Computed values

DFT (PBEsol) gives monoclinic CuInSn (space group P2/m) a wavenumber of the lowest-lying optical phonon at the Brillouin zone centre (negative if imaginary) of 38.18 cm⁻¹.
DFT (PBEsol) gives orthorhombic Ni$_2$CuIn$_3$ (space group Cmmm) a wavenumber of the lowest-lying optical phonon at the Brillouin zone centre (negative if imaginary) of 65.51 cm⁻¹, a dimensionless electron–phonon coupling λ$_{el}$-ph of 0.187 and an average distance an electron travels between collisions at 300 K of 17.06 nm.